DFT results

crystal  system  method  remark  EB(Zn 2p3/2) (adsorbate-free surface E_vac = 0, calibrated to one experimental line) [eV]
bare (10-10) facet of hexagonal wurtzite ZnO  surface Zn atom (bonded to 3 O, and to F of the adsorbate; 1.0 Å below the adsorbate-free surface's top heavy atom; one of 3 alike) beside reacted MoF6 (split into F5MoO (with O from the slab, on Zn) and F (on Zn)), adsorbate coverage of 0.75 per nm²  HSE06 ΔSCF on r2SCAN+rVV10 geometries  its lab check passed, but had no case like this; its calibration, in a metal, may not carry over; other products may be lower  1026.40